DFT results

Compound & Space group & Case & Method & Result \\
\hline
ordered Hf$_{0.5}$Ti$_{1.5}$CAs & P3m1 & point defect W$_{\mathrm{Ti}}$ (site 1 of 3), 1 in 12 & DFT-r2SCAN & density of states N(E) averaged over approximately E$_F$ ± 0.4 eV 0.480 states/eV per atom \\
BaPtZn$_4$ & Pmma & point defect V$_{\mathrm{Ba}}$[0], 24-atom cell & DFT (LDA) & density of states N(E) averaged over approximately E$_F$ ± 0.4 eV 0.453 states/eV per atom \\
RuAl$_6$Si$_2$ & P31m & point defect Al$_{\mathrm{Si}}$[0], 27-atom cell & DFT-PBEsol & density of states N(E) averaged over approximately E$_F$ ± 0.4 eV 0.319 states/eV per atom \\
La4RuAu & C2/c & - & DFT-PBEsol & density of states N(E) averaged over approximately E$_F$ ± 0.4 eV 1.084 states/eV per atom; shear modulus (VRH average) 14.34 GPa; Young's modulus E in the Hill approximation 38.57 GPa; ν (Hill average) 0.344; polycrystalline P-wave velocity 2.670 km s⁻¹; shear sound speed (polycrystalline) 1.301 km s⁻¹ \\